First-principles data

Task: estimate the PBEsol on HSE06 geometries result for the Y_Zr-N_O associate in monoclinic zirconia (charge +3, spin 1/2, on the O site with 3 Zr at a mean 2.09 Å, about C1 symmetry, nucleus: Zr with 6 O at 2.07 to 2.20 Å and 1 N at 2.42 Å, 2.42 Å from the atom with the most spin) (remark: the isotropic part is numerically unsure by about 3 MHz; the isotropic part lacks core polarization).
Answer: ⁹¹Zr isotropic hyperfine coupling constant 5.90 MHz